Simulation summary

Formula & Symmetry & Case & Functional & Remark & Result \\
\hline
LaPd2Sb2 & P4/nmm & Pb substituting for Sb (4-fold site), 25% Pb & rSCAN & - & density of states within about 0.4 eV of the Fermi level 0.429 states/eV per atom \\
eta2-AlCu & - & Sn dopant on an Al site (Sn$_{\mathrm{Al}}$) (next to 6 Al and 6 Cu), dopant: Sn, 10% & DFT-PBEsol & - & density of states within about 0.4 eV of the Fermi level 0.235 states/eV per atom \\
Sc3BIn & R-3m & N substituting for B, 1 in 7 & DFT (LDA) & doubtful & density of states within about 0.4 eV of the Fermi level 0.730 states/eV per atom \\
FeCo$_{5}$ & No. 187 & Al dopant on a Co site (Al$_{\mathrm{Co}}$) (site 2 of 3), dopant: Al, 20% & DFT-PBEsol & - & density of states within about 0.4 eV of the Fermi level 1.039 states/eV per atom; spin polarisation near the Fermi level -33.66 %; net spin moment of the cell 7.66 μB; largest spin moment on one atom 2.332 μB \\